Computed values

According to scalar-relativistic LDA, the In + Cs system (two neutral atoms in free space) (lowest electronic state found, relative to the separate atoms) (remark: not checked against measurements) has an interaction energy (0.35 Å apart) of 9678.1 eV, an interaction energy (0.4 Å apart) of 6770.5 eV, an interaction energy (0.45 Å apart) of 4883.3 eV, an interaction energy (0.5 Å apart) of 3604.4 eV, an interaction energy (0.6 Å apart) of 2020.0 eV and an interaction energy (0.7 Å apart) of 1189.4 eV. At the scalar-relativistic r2SCAN level, the Cu + Ag system (two neutral atoms in free space) (lowest electronic state found, relative to the separate atoms) (remark: not checked against measurements) shows an interaction energy (1.3 Å apart) of 36.09 eV, an interaction energy (1.4 Å apart) of 22.12 eV, an interaction energy (1.5 Å apart) of 13.14 eV, an interaction energy (1.6 Å apart) of 7.369 eV, an interaction energy (1.8 Å apart) of 1.313 eV and an interaction energy (2 Å apart) of -1.058 eV. According to scalar-relativistic ωB97M-V, an isolated pair of neutral N and As atoms (lowest electronic state found, relative to the separate atoms) (remark: not checked against measurements) has an interaction energy (0.9 Å apart) of 58.40 eV, an interaction energy (1 Å apart) of 31.86 eV, an interaction energy (1.1 Å apart) of 15.34 eV, an interaction energy (1.2 Å apart) of 5.454 eV, an interaction energy (1.3 Å apart) of -0.181 eV and an interaction energy (1.4 Å apart) of -3.143 eV. According to scalar-relativistic PBE0, an isolated pair of neutral Ni and Te atoms (lowest electronic state found, relative to the separate atoms) (remark: not checked against measurements) has an interaction energy (0.3 Å apart) of 8977.7 eV, an interaction energy (0.35 Å apart) of 6035.7 eV, an interaction energy (0.4 Å apart) of 4228.9 eV, an interaction energy (0.45 Å apart) of 3024.9 eV, an interaction energy (0.5 Å apart) of 2154.3 eV and an interaction energy (0.6 Å apart) of 1153.8 eV. At the scalar-relativistic LDA level, the Os + Au system (two neutral atoms in free space) (lowest electronic state found, relative to the separate atoms) (remark: not checked against measurements) shows an interaction energy (0.45 Å apart) of 7854.1 eV, an interaction energy (0.5 Å apart) of 5468.9 eV, an interaction energy (0.6 Å apart) of 2799.5 eV, an interaction energy (0.7 Å apart) of 1547.5 eV, an interaction energy (0.8 Å apart) of 891.1 eV and an interaction energy (0.9 Å apart) of 527.9 eV. According to scalar-relativistic CCSD(T), the V + Sb system (two neutral atoms in free space) (lowest electronic state found, relative to the separate atoms) (remark: not checked against measurements) has an interaction energy (0.7 Å apart) of 615.0 eV, an interaction energy (0.8 Å apart) of 381.2 eV, an interaction energy (0.9 Å apart) of 249.1 eV, an interaction energy (1 Å apart) of 166.9 eV, an interaction energy (1.1 Å apart) of 111.7 eV and an interaction energy (1.2 Å apart) of 73.91 eV. According to scalar-relativistic MP2, the Zr + Te system (two neutral atoms in free space) (lowest electronic state found, relative to the separate atoms) (remark: not checked against measurements) has an interaction energy (0.9 Å apart) of 383.4 eV, an interaction energy (1 Å apart) of 251.5 eV, an interaction energy (1.1 Å apart) of 169.5 eV, an interaction energy (1.2 Å apart) of 115.4 eV, an interaction energy (1.3 Å apart) of 78.56 eV and an interaction energy (1.5 Å apart) of 35.70 eV. At the scalar-relativistic PBE0 level, the Li + Zn system (two neutral atoms in free space) (lowest electronic state found, relative to the separate atoms) (remark: not checked against measurements) shows an interaction energy (0.07 Å apart) of 10996.0 eV, an interaction energy (0.1 Å apart) of 6442.8 eV, an interaction energy (0.125 Å apart) of 4499.1 eV, an interaction energy (0.15 Å apart) of 3283.7 eV, an interaction energy (0.2 Å apart) of 1883.5 eV and an interaction energy (0.25 Å apart) of 1155.2 eV.